- monoclinic ZrO2 (space group P21/c), pair made of substitutional carbon on the oxygen site and substitutional germanium on the zirconium site (C_O–Ge_Zr), charge -1, spin 1/2, on the O site with 4 Zr at a mean 2.21 Å, about C1 symmetry, nucleus: Zr with 6 O at 2.05 to 2.30 Å and 1 C at 2.37 Å, 2.37 Å from the atom with the most spin: PBEsol on HSE06 geometries (remark: this charge is never the stable one; the isotropic part is numerically unsure by about 3 MHz; the isotropic part lacks core polarization) isotropic ⁹¹Zr hyperfine coupling a -54.7 MHz
- HfZrO4 (space group Pc), pair made of substitutional aluminum on the hafnium site and substitutional tungsten on the hafnium site (Al_Hf–W_Hf), polar orthorhombic phase, Hf and Zr in alternate (001) planes, charge -1, spin 1, about C1 symmetry, nucleus: Zr with 7 O at 2.02 to 2.34 Å, 3.41 Å from the atom with the most spin: r2SCAN on HSE06 geometries (remark: hardly checked against measurements for such a metal; the isotropic part is numerically unsure by about 3 MHz; the isotropic part lacks core polarization; in a test radical the isotropic part was over 25% off the all-electron value) isotropic ⁹¹Zr hyperfine coupling a -4.80 MHz